Simulation summary

Calculations on Li$_2$MnF$_6$ in Cmmm with PET-OMat-S (machine-learned potential) yield an energy relative to the ordered P42/mnm structure of 97.04 meV atom⁻¹. With DFT-HSE06, we obtain for MgSb$_2$O$_6$ in P$\bar{4}$2$_1$m (remark: doubtful: it includes the strain energy of another functional's geometry) an energy relative to the ordered P42/mnm structure of 147.3 meV atom⁻¹. With DFT-PBE, we obtain for MgNb$_2$O$_6$ in Cmmm (remark: doubtful: it includes the strain energy of another functional's geometry) an energy relative to the ordered P42/mnm structure of 32.23 meV atom⁻¹. With PET-OMat-S (machine-learned potential), we obtain for VCr2O6 in Cmmm an energy relative to the ordered P42/mnm structure of -1.550 meV atom⁻¹.